Calculations on N2 adsorbed on bare Ta(110) (coverage 0.81 per nm², intact) with r2SCAN+rVV10 (remark: this method missed its lab check) yield an E_ads (negative for stable adsorption) of -3.54 eV. Calculations on Al3Ti thermal ALD (Ti(CH3)Cl3/purge/Al(N(CH3)2)3/purge/H2/purge) on the Al-terminated (110) surface of Al3Ti (doses: 10 Pa for 2 s then 100 Pa for 10 s then 100 Pa for 10 s, with 5 s purges) with a mean-field microkinetic model on RPBE//rev-vdW-DF2 (worse than guessing on published processes) (remark: this model missed its lab check; growth from the precursor alone may be false; the model has no sink for the precursor's carbon, so any that stays limits growth; saturation is unsure, as dense layers rebuild the surface; no growth of Al3Ti, with solid TiC favoured; that may be false, as this functional puts deposition too far uphill) yield a net Al atom uptake per ALD cycle at 100 °C of -0.0097 atoms/nm² and a net Ti atom uptake per ALD cycle at 100 °C of 0.012 atoms/nm². With rev-vdW-DF2, we obtain for the reaction Si3H8* → SiH3SiHSiH3* + H* on Si-terminated tetragonal MoSi2(112) precovered with 1.8 C6H6 per nm² (1.65 nm² cell) (remark: this method missed its lab check on clean surfaces' barriers; an adsorbed state may be short-lived) an E_a of the reverse step, with the products adsorbed apart as the reference of 1.41 eV. Calculations on the point defect Pd_Cd in cubic cadmium telluride with G0W0 from r2SCAN + r2SCAN+rVV10 relaxation energies (remark: spin-orbit coupling matters here, and is left out; less sure for a partly filled d or f shell; a charge may not be stable; not converged with the cell's size; not checked against measurements) yield an E(-2/-1) - E_VBM of 1.76 eV. With DFT (PBEsol), we obtain for the band of the antisymmetric C-H stretch of CH3 bonded to N (the lower in wavenumber of 2 such; 6 modes per cell) at the reacting site after the step Ge-O-H* + Hf(NMe2)4 → Ge-O-Hf(NMe2)3* + HNMe2 (earlier: GeCl4 binds at O-H and loses Cl as HCl, then H2O replaces the grafted group's Cl with OH, releasing HCl (three times)) on α-cristobalite SiO2(101) with 4.9 single silanols per nm² (1.6 nm² cell) (remark: the product may have lower forms) a mean bond distance of the stretching bonds of 1.111 Å. With r2SCAN meta-GGA, we obtain for N trapped at a vacancy of B in TiB2 in P6/mmm (N next to 3 B, including the vacancy's formation, N taken from N2 gas, removed B referred to the pure element) (remark: not checked against measurements) a dissolution energy neglecting zero-point vibrations of 3.01 eV and a ZPE-corrected solution energy of 3.02 eV. With r2SCAN meta-GGA, we obtain for a Ge dangling bond (backed by three Ge) near the interface of Al2O3 on Ge(001) (0.6 Å into the Ge from interface 2, the lower (001) face of Ge against Al2O3, total charge +1, reaction: Ge-H → bare Ge + H in a nearby bond) (remark: one path at one site in one model; a carrier stays in the bands, so the reacting atoms have another charge; only H's modes are counted; not checked against measurements) a ZPE correction to E_a,fwd with ordinary hydrogen (protium) of -0.073 eV, a ΔZPE of the forward barrier for D of -0.052 eV, a ΔE_ZPE,rev (H) of -0.046 eV, a zero-point vibrational energy correction to the reverse activation barrier, deuterium isotope of -0.032 eV, a zero-point vibrational energy (ZPVE) correction to the energy of reaction, with H of -0.027 eV and a ZPE correction to the reaction energy (D) of -0.019 eV. Calculations on a Ga atom (neighbours O at 1.83, 1.86, 1.91 and 1.93 Å; nearest metal Ga at 2.72 Å; 2.26 Å from the defect) at an O vacancy (charge +2; the missing O was bonded to 3 Ga; nearest metals Ga at 1.8 Å, Ga at 2.3 Å, Ga at 2.4 Å, Ga at 2.5 Å and In at 3.5 Å) in amorphous In-Ga-O with In:Ga = 1:5 with HSE06 ΔSCF on r2SCAN geometries (remark: not checked against measurements; a learned potential made the glass; without the cell's charged background, about 0.2 eV higher per unit of positive charge) yield a Ga 2p BE shift vs. mean Ga BE of the defect-free film of 1.06 eV. Calculations on Zn_In–Al_In in c-indium(III) oxide (charge 0, spin 1/2, on the In site with 6 O at a mean 2.18 Å and the In site with 6 O at a mean 2.19 Å, about C1 symmetry, nucleus: In with 6 O at 2.12 to 2.24 Å, 2.24 Å from the atom with the most spin) with HSE06 hybrid DFT (remark: a lower, rearranged state exists; the isotropic part lacks core polarization) yield an isotropic part of the ¹¹⁵In hyperfine interaction of -96.2 MHz and a b(¹¹⁵In) (A∥ = a + 2b) of -2.57 MHz. Calculations on a single Ru adatom on Mo(110) with 0.25 ML Cu substituted into the top layer with transition-state theory on PBEsol with r2SCAN+rVV10's prefactor (remark: not checked against measurements; the added element's arrangement is assumed) yield a per-path rate constant for hopping in the lowest-barrier direction at 25 °C of 1.2e-05 s⁻¹, a per-path rate constant for hopping in the lowest-barrier direction at 100 °C of 0.034 s⁻¹, a per-path rate constant for hopping in the lowest-barrier direction at 250 °C of 290 s⁻¹ and a per-path rate constant for hopping in the lowest-barrier direction at 400 °C of 44000 s⁻¹. Calculations on Sb_Ge–N_Ge in diamond-cubic germanium (most favourable atomic arrangement for each defect charge) with HSE06 hybrid DFT yield a formation energy change ΔE_form of the defect in charge state 0 for a -1.5% hydrostatic change in cell volume of -83 meV, a formation energy change ΔE_form of the defect in charge state 0 for a +1.5% hydrostatic change in cell volume of 76 meV, a formation energy shift for q = 0 under -2% in-plane biaxial strain on (001), energetically preferred orientation of -179 meV, a formation energy shift for q = 0 under +2% in-plane biaxial strain on (001), energetically preferred orientation of 104 meV, a change in defect formation energy at -1% strain under uniaxial stress along [110] for charge state 0, most favorable orientation of -104 meV and a change in defect formation energy at +1% strain under uniaxial stress along [110] for charge state 0, most favorable orientation of -38 meV. With r2SCAN meta-GGA, we obtain for an O atom (bonded to 3 In and 1 Zn; 3.81 Å from the defect) at interstitial H (charge -1; as a hydroxyl; nearest metals Zn at 2.5 Å, Zn at 2.6 Å, Zn at 2.6 Å, In at 2.7 Å and In at 2.8 Å) in amorphous In-Zn oxide (In:Zn = 2:1) (remark: such values missed their lab check; a learned potential made the glass; it may ionize in a larger cell; metals trap two of the electrons, and in HSE06 such forms are almost never as stable as charge +1) a ¹⁷O quadrupole coupling constant (C_Q) of -1.80 MHz and a quadrupole asymmetry parameter η of 0.81.